Computed values

Compound  Space group  Method  Remark  Calculated band gap [eV]
Ho2SiAt2  R-3m, No. 166  hybrid DFT (HSE06)  4f levels left out  0.37
MoNa2Te4O12  C2/c, No. 15  hybrid DFT (HSE06)  -  3.69
chalcopyrite-type CuPN2  -  hybrid DFT (HSE06)  -  3.29
CoPaON  P4/mmm  hybrid DFT (HSE06)  -  0.00
ZrDyLiS4  Imma, No. 74  hybrid DFT (HSE06)  4f levels left out  2.01
TmKCl4  C2/c, No. 15  hybrid DFT (HSE06)  4f levels left out  6.49
Hf3Co6Ga2  Im-3m  DFT (r2SCAN)  -  0.00
CeSBr3  C2/m  r2SCAN+U  -  0.00
ordered In1.5Al0.5F3  Immm, No. 71  hybrid DFT (HSE06)  -  3.53
CrInF4  C2/m, No. 12  hybrid DFT (HSE06)  -  2.06
C12H11NO6  P-1, No. 2  hybrid DFT (HSE06)  -  3.16
NH4WCl6  C2/c, No. 15  hybrid DFT (HSE06)  -  1.35